{"formula": "osbornite (TiN)", "case": "neutral Va_Ti defect, Ti-rich limit, 32-atom supercell", "xc": "PBEsol", "remark": "doubtful", "formation energy E_f [eV]": 3.94}
{"formula": "Si4GeC3", "sg": "P-43m", "case": "neutral Ge vacancy, 32-atom cell, from the pure elements", "xc": "RPBE", "remark": "doubtful: it includes the strain energy of another functional's geometry", "formation energy E_f [eV]": 0.28}
{"formula": "TaWS4", "sg": "P-3m1, No. 164", "case": "neutral S_Ta defect, 36-site supercell, all Δμ = 0 relative to the elemental phases", "xc": "LDA", "remark": "doubtful: it includes the strain energy of another functional's geometry", "formation energy E_f [eV]": 5.25}
{"formula": "Hf2Ti3N5", "sg": "I4/mmm", "case": "neutral N vacancy (next to 5 Hf and 1 Ti), 50-atom cell, from the pure elements", "xc": "PET-OMAD-S (machine-learned potential)", "formation energy E_f [eV]": 3.43}